Crystal	System	Theory	Remark	Result
bare Rh(111)	surface Rh atom (bonded to 9 Rh, and to Br of the adsorbate; level with the adsorbate-free surface's top heavy atom; one of 4 alike) beside intact adsorbed TiBr4, coverage 1.01 per nm²	r2SCAN on r2SCAN+rVV10 geometries	partly dissociated, with a bond stretched by over 18%	ground-state q_Bader(Rh) 0.02 e; Rh Bader charge (core-hole state, incl. hole charge) -0.09 e; spread of the Rh 3d5/2 initial-state shifts across like atoms (highest minus lowest) 0.06 eV
excess Rh atom in non-crystalline ZrSiO₄	q = +1, cell-to-cell mean	r2SCAN	a learned potential made the glass	Bader charge of rhodium (Rh) at the saddle point of the diffusion hop 0.59 e; M_tot at the migration TS 0.0 μB; nearest-neighbour distance of Rh at the migration saddle point 2.00 Å; strain energy of the amorphous host at the migration saddle point 1.69 eV